Task: estimate the HSE06 result for SrCa₃Cd₄P₆ [Cm, #8].
Answer: mean bond length at the Sr site for 11-fold coordination 3.270 Å and mean bond length at the Ca site for 11-fold coordination 3.233 Å